Calculated properties

When In8GaSi in P1 is calculated with HSE (remark: doubtful: the cell and its end members may not have kept one structure), the energy relative to the composition-weighted average of In$_4$Ga and In$_4$Si in their P$\bar{1}$ forms is 11.81 meV/atom.